We ran a mean-field microkinetic model on optB88-vdW//rev-vdW-DF2 (worse than guessing on published processes) on the Rh(Me-amd)(CO)2/H2O2 process for thermal Rh ALD on Rh(111) (doses: 10 Pa for 2 s then 100 Pa for 10 s, with 5 s purges, Me-amd: N,N'-dimethylacetamidinate) (remark: this model missed its lab check; depends on steps whose barriers are unknown; the model has no sink for the precursor's carbon, so any that stays limits growth; unlimited, CVD-like growth from an endless supply of gas, with solid C favoured) and found that its net number of Rh atoms deposited per unit area per cycle at 300 °C is 6.0 atoms/nm² and its net number of Rh atoms deposited per unit area per cycle at 400 °C is 37 atoms/nm².